Calculations on a Ga atom (bonded to 4 O at 1.77 to 1.88 Å) in indium gallium oxide (amorphous, 1 In per 5 Ga) (pristine, quenched model 4) with r2SCAN with semicore states (remark: such values missed their lab check; a learned potential made the glass) yield a quadrupole interaction constant C_Q of the ⁷¹Ga nucleus of -18.1 MHz.

Calculations on a Ga atom (bonded to 4 O; 2.43 Å from the defect) at interstitial H (charge -1; as a hydroxyl; nearest metals Ga at 2.4 Å, Zn at 2.6 Å, Zn at 2.7 Å, Zn at 2.8 Å and Zn at 2.8 Å) in amorphous Ga-Zn oxide (Ga:Zn = 1:5) with LAK on r2SCAN geometries (remark: such values missed their lab check; a learned potential made the glass; metals trap two of the electrons, and in HSE06 such forms are almost never as stable as charge +1; includes a lasting rearrangement of the glass) yield a quadrupole interaction constant C_Q of the ⁷¹Ga nucleus of -21.7 MHz.

With LAK on r2SCAN geometries, we obtain for a Ga atom (bonded to 5 O at 1.85 to 2.26 Å) in amorphous In-Ga oxide (In:Ga = 2:1) (defect-free, quenched sample 5) (remark: such values missed their lab check; a learned potential made the glass) a quadrupole interaction constant C_Q of the ⁷¹Ga nucleus of 14.9 MHz.

With r2SCAN, we obtain for a Ga atom (bonded to 5 O; to 4 O without the defect; 3.90 Å from the defect) at an O vacancy holding two H (charge +2; as one H on metal and a hydroxyl; the missing O was bonded to 1 In, 1 Ga and 1 Zn; nearest metals Ga at 2.0 Å, In at 2.2 Å, Zn at 2.2 Å, Ga at 3.2 Å and Ga at 3.8 Å) in a-In–Ga–Zn–O with cation ratio In:Ga:Zn = 1:4:1 (remark: such values missed their lab check; a learned potential made the glass) a quadrupole interaction constant C_Q of the ⁷¹Ga nucleus of -26.1 MHz and an EFG tensor asymmetry of 0.79.

Calculations on a Ga atom (bonded to 4 O; 2.35 Å from the defect) at interstitial H (charge +1; as a hydroxyl; nearest metals Ga at 2.3 Å, Ga at 2.5 Å, Ga at 2.5 Å, Ga at 2.7 Å and Zn at 2.8 Å) in gallium zinc oxide (amorphous, 2 Ga per 1 Zn) with HSE06 on r2SCAN geometries (remark: such values missed their lab check; a learned potential made the glass; includes a lasting rearrangement of the glass) yield a quadrupole interaction constant C_Q of the ⁷¹Ga nucleus of -16.5 MHz.

With LAK on r2SCAN geometries, we obtain for a Ga atom (bonded to 4 O at 1.79 to 1.91 Å) in gallium zinc oxide (amorphous, 5 Ga per 1 Zn) (pristine, quenched model 6) (remark: such values missed their lab check; a learned potential made the glass) a quadrupole interaction constant C_Q of the ⁷¹Ga nucleus of 14.4 MHz.

With r2SCAN, we obtain for a Ga atom (bonded to 4 O; to 5 O without the defect; 2.13 Å from the defect) at interstitial H (charge -1; as a hydroxyl; nearest metals Ga at 2.1 Å, Ga at 2.3 Å, In at 2.4 Å, Zn at 2.7 Å and Zn at 3.2 Å) in a-In–Ga–Zn–O with cation ratio In:Ga:Zn = 2:3:1 (remark: such values missed their lab check; a learned potential made the glass; the structure isn't a minimum in HSE06; metals trap two of the electrons, and in HSE06 such forms are almost never as stable as charge +1) a quadrupole interaction constant C_Q of the ⁷¹Ga nucleus of 23.8 MHz and an EFG tensor asymmetry of 0.39.

With LAK on r2SCAN geometries, we obtain for a Ga atom (bonded to 4 O at 1.80 to 1.88 Å) in a-In–Ga–Zn–O with cation ratio In:Ga:Zn = 2:1:3 (pristine, quenched model 7) (remark: such values missed their lab check; a learned potential made the glass) a quadrupole interaction constant C_Q of the ⁷¹Ga nucleus of -13.3 MHz.

With LAK on r2SCAN geometries, we obtain for a Ga atom (bonded to 4 O; to 5 O without the defect; 2.23 Å from the defect) at an O vacancy (charge +2; the missing O was bonded to 3 Ga; nearest metals Ga at 2.1 Å, Ga at 2.1 Å, Ga at 2.2 Å, Ga at 3.1 Å and Ga at 3.1 Å) in amorphous Ga2O3 (remark: such values missed their lab check; a learned potential made the glass) a quadrupole interaction constant C_Q of the ⁷¹Ga nucleus of 18.6 MHz.

Calculations on a Ga atom (bonded to 4 O; 3.84 Å from the defect) at an O vacancy (charge 0; the missing O was bonded to 3 Ga; nearest metals Ga at 1.5 Å, In at 2.2 Å, Ga at 2.8 Å, Ga at 2.9 Å and Ga at 3.4 Å) in indium gallium oxide (amorphous, 1 In per 2 Ga) with r2SCAN (remark: such values missed their lab check; a learned potential made the glass) yield a quadrupole interaction constant C_Q of the ⁷¹Ga nucleus of 17.1 MHz and an EFG tensor asymmetry of 0.69.

With LAK on r2SCAN geometries, we obtain for a Ga atom (with a share of the trapped electrons; neighbours O at 1.90, 1.90, 1.93 and 1.95 Å; nearest metal In at 2.96 Å; 1.85 Å from the defect) at an O vacancy (charge 0; the missing O was bonded to 3 In and 1 Ga; nearest metals In at 1.7 Å, Ga at 1.8 Å, In at 2.2 Å, In at 2.6 Å and Ga at 3.0 Å) in indium gallium oxide (amorphous, 1 In per 1 Ga) (remark: such values missed their lab check; a learned potential made the glass) a quadrupole interaction constant C_Q of the ⁷¹Ga nucleus of -8.8 MHz and an EFG tensor asymmetry of 0.77.

Calculations on a Ga atom (with a share of the trapped electrons; neighbours O at 1.96, 2.00, 2.03 and 2.22 Å; nearest metal Ga at 2.48 Å; 1.63 Å from the defect) at an O vacancy holding one H (charge -1; as H on metal; the missing O was bonded to 1 In, 2 Ga and 1 Zn; nearest metals Ga at 1.6 Å, Ga at 1.6 Å, Zn at 2.1 Å, In at 2.1 Å and In at 3.7 Å) in a-In–Ga–Zn–O with cation ratio In:Ga:Zn = 2:1:1 with HSE06 on r2SCAN geometries (remark: such values missed their lab check; a learned potential made the glass; it may ionize in a larger cell; metals trap two of the electrons, and in HSE06 such forms are almost never as stable as charge +1) yield a quadrupole interaction constant C_Q of the ⁷¹Ga nucleus of 18.9 MHz and an EFG tensor asymmetry of 0.56.